indium monoxide [I4/mmm, tetragonal] was studied in HSE06, where its electronic dielectric constant equals 4.78, its refraction index equals 2.19, its birefringence Δn equals 0.364, its reflectance in the transparent region below the gap equals 0.139 and its optical polarizability equals 4.85 Å³ per formula unit.
Within r²SCAN+rVV10 and r²SCAN, BaSr2Te3 [Immm] is found to have a Fröhlich coupling constant α for holes of 1.80, an E_bind of the hole polaron of 35 meV, a hole effective mass including the polaron correction of 0.79 m_0 and a mean polar LO phonon energy of 19 meV.
Co2BaGe2 [I4/mmm, tetragonal] was studied in r2SCAN, where its single-axis rms displacement u_rms (Ba, 0 K) equals 0.039 Å, its single-axis rms displacement u_rms (Co, 0 K) equals 0.044 Å and its single-axis rms displacement u_rms (Ge, 0 K) equals 0.042 Å.
Within r²SCAN+rVV10 and r²SCAN, Cu2GaAlTe4 [I-42m] is found to have a mean polar LO phonon energy of 29 meV.
Within r2SCAN, RbZn2BO3Cl2 [R32, rhombohedral] is found to have a square of the largest thickness-shear coupling factor k of 1.4 %, a maximum effective transverse piezoelectric coefficient e31,f of 0.18 C/m² and an energy-harvesting figure of merit FOM_max of 0.77 GPa.
TaHfCrO6 [P4_2nm, tetragonal] was studied in r²SCAN+U, where its rms thermal displacement of Cr atoms parallel to c at 298 K equals 0.051 Å, its root-mean-square displacement of chromium perpendicular to the c axis at 298 K equals 0.056 Å, its rms thermal displacement of Hf atoms parallel to c at 298 K equals 0.054 Å, its root-mean-square displacement of hafnium perpendicular to the c axis at 298 K equals 0.065 Å, its rms thermal displacement of Ta atoms parallel to c at 298 K equals 0.052 Å and its root-mean-square displacement of tantalum perpendicular to the c axis at 298 K equals 0.059 Å.
IrBa3NaO6 [R-3c, rhombohedral] was studied in PBEsol+U, where its max. polar LO freq. equals 579 1/cm.
Within r2SCAN, Re2Zr [P6_3/mmc, hexagonal] is found to have a phonon energy at which the cumulative resistivity at 77 K reaches 50% of its total of 13 meV.
Within HSE06 + SOC, mobile holes (h⁺) in strontium hexafluoroaurate [P-4m2, tetragonal] (remark: The holes are so heavy that they may hop rather than move in bands, which the calculation assumes) is found to have a Seebeck coefficient at 300 K and a carrier concentration of 1e+18 cm⁻³ of 694 μV K⁻¹, a Seebeck coefficient at 300 K and a carrier concentration of 1e+19 cm⁻³ of 497 μV K⁻¹, a Seebeck coefficient at 300 K and a carrier concentration of 1e+20 cm⁻³ of 303 μV K⁻¹ and a Seebeck coefficient at 300 K and a carrier concentration of 1e+21 cm⁻³ of 138 μV K⁻¹.
Ni2Ag5F12 [C2/m, monoclinic] was studied in r²SCAN+U and HSE06, where its electronic dielectric constant equals 3.59, its ionic part of the relative permittivity equals 5.05, its refraction index equals 1.90, its birefringence Δn equals 0.333, its reflectance in the transparent region below the gap equals 0.096 and its optical polarizability equals 29.1 Å³ per formula unit.
Within r2SCAN, CoCu2Ba2O2S2 [I4/mmm, tetragonal] is found to have an rms thermal displacement of Ba atoms parallel to c at 298 K of 0.087 Å, a root-mean-square displacement of barium perpendicular to the c axis at 298 K of 0.083 Å, an rms thermal displacement of Cu atoms parallel to c at 298 K of 0.123 Å, a root-mean-square displacement of copper perpendicular to the c axis at 298 K of 0.145 Å, an rms thermal displacement of Co atoms parallel to c at 298 K of 0.092 Å and a root-mean-square displacement of cobalt perpendicular to the c axis at 298 K of 0.072 Å.
Free carriers (electrons) in Janus SnSeS [P3m1, trigonal] was studied in r²SCAN + SOC (remark: The undoped crystal's own electrons and holes change the coefficient by 10 μV/K or more up to 10¹⁸ per cm³ at 900 K, and the second set's often at heavier doping and lower temperature too. Those values hang on the gap, and on giving electrons and holes the same relaxation time. r2SCAN usually makes a gap too narrow. HSE06 gives these bands a gap of 1.48 eV), where its Seebeck coefficient at 600 K and a carrier concentration of 1e+18 cm⁻³ equals -636 μV K⁻¹, its Seebeck coefficient at 600 K and a carrier concentration of 1e+19 cm⁻³ equals -438 μV K⁻¹, its Seebeck coefficient at 600 K and a carrier concentration of 1e+20 cm⁻³ equals -244 μV K⁻¹ and its Seebeck coefficient at 600 K and a carrier concentration of 1e+21 cm⁻³ equals -81 μV K⁻¹.
Within r²SCAN + SOC, electrons in Rb2PtCl6 [Fm-3m] is found to have a Seebeck coefficient at 900 K and a carrier concentration of 1e+18 cm⁻³ of -688 μV K⁻¹, a Seebeck coefficient at 900 K and a carrier concentration of 1e+19 cm⁻³ of -490 μV K⁻¹, a Seebeck coefficient at 900 K and a carrier concentration of 1e+20 cm⁻³ of -294 μV K⁻¹ and a Seebeck coefficient at 900 K and a carrier concentration of 1e+21 cm⁻³ of -114 μV K⁻¹.
copper germanate [P2_1/c, monoclinic] (at a temperature of 300 K) was studied in r2SCAN, where its a-axis lattice thermal conductivity equals 11 W/(m·K), its b-axis lattice thermal conductivity equals 11 W/(m·K) and its phonon thermal conductivity parallel to c equals 14 W/(m·K).
TiFe2Ba3O9 [P6_3mc, hexagonal] (at a temperature of 600 K) was studied in r²SCAN+U, where its third- to second-order force ratio F3/F2 in percent at classical thermal displacements equals 22, its Γ_4ph as a percentage of Γ_total for heat-carrying phonons equals 10 and its tunnelling contribution as a percentage of thermal conductivity equals 37.
Within r2SCAN, La3SiN4F [Pnma, orthorhombic] is found to have a theoretical Eg (direct) of 2.43 eV.
ErScS3 [Pnma] was studied in r2SCAN, where its powder SHG coefficient equals 0.00 pm/V and its maximum SHG coefficient d for parallel pump and harmonic polarizations equals 0.00 pm/V.
TaZrScO6 [P4_2nm, tetragonal] was studied in r2SCAN (remark: signs depend on the cell's orientation), where its e15 component of the piezoelectric stress tensor equals -0.11 C/m², its e31 component of the piezoelectric stress tensor equals -0.19 C/m² and its e33 component of the piezoelectric stress tensor equals -0.15 C/m².
beta-nickel(II) oxalate was studied in r²SCAN+U and HSE06, where its max. polar LO freq. equals 1767 1/cm.
Rb2MoO2S2 [C2/c] was studied in r²SCAN+rVV10, where its single-axis rms displacement u_rms (Rb, 0 K) equals 0.054 Å, its single-axis rms displacement u_rms (Mo, 0 K) equals 0.042 Å, its single-axis rms displacement u_rms (O, 0 K) equals 0.070 Å and its single-axis rms displacement u_rms (S, 0 K) equals 0.063 Å.
Mobile holes (h⁺) in CoHfP [Pnma, orthorhombic] was studied in HSE06 + SOC, where its Seebeck coefficient at 300 K and a carrier concentration of 1e+18 cm⁻³ equals -27 μV K⁻¹, its Seebeck coefficient at 300 K and a carrier concentration of 1e+19 cm⁻³ equals -26 μV K⁻¹, its Seebeck coefficient at 300 K and a carrier concentration of 1e+20 cm⁻³ equals -9 μV K⁻¹ and its Seebeck coefficient at 300 K and a carrier concentration of 1e+21 cm⁻³ equals 64 μV K⁻¹.
scandium sesquisulfide [P-3m1, trigonal] (at a temperature of 300 K) was studied in r²SCAN+rVV10, where its median mean free path Λ of thermal energy carriers equals 35 nm, its median velocity of the phonons responsible for heat conduction equals 3.2 km s⁻¹ and its thermal-conductivity-weighted median phonon lifetime equals 10 ps.
Within r²SCAN + SOC, holes in chalcopyrite MgSiN2 [I-42d] is found to have a maximum PF/τ at 300 K of 30 ×10¹⁰ W/(m K² s), a maximum PF/τ at 600 K of 55 ×10¹⁰ W/(m K² s) and a maximum PF/τ at 900 K of 64 ×10¹⁰ W/(m K² s).
ScInW2O8 [P-3m1] was studied in r²SCAN+U (remark: without LO-TO splitting), where its highest Γ-point phonon frequency equals 1012 1/cm.